Computed values

Task: estimate the DFT-r2SCAN result for ordered Zr<sub>0.75</sub>Ti<sub>0.25</sub> (P6<sub>3</sub>/mmc).
Answer: unscreened Drude plasma frequency ħω_p 3.74 eV, lowest-energy plasmon 9.54 eV, LSPR quality factor −ε′/ε″ (λ = 633 nm) 0.07, opaque-surface solar absorptance α<sub>sol</sub> 37 %, light transmittance τ<sub>v</sub> of a 10 nm layer 15 % and hyperbolic spectral bandwidth Δ(ħω) 0.00 eV